Simulation summary

Q: What does DFT-HSE06 give for an adatom of Au on free-standing monolayer WS2 (2H) under 2% biaxial compression (remark: such sites, shapes and spins missed their lab check)?
A: The height of the Au atom above the sheet's outer atomic plane (charge 0) is 2.40 Å, the Bader charge of the Au atom (charge 0) is -0.07 e, the net spin moment (charge -1) is 0.0 μB, the distance from the Au atom to its nearest neighbour, S (charge -1) is 2.88 Å, the height of the Au atom above the sheet's outer atomic plane (charge -1) is 2.30 Å and the Bader charge of the Au atom (charge -1) is -0.36 e.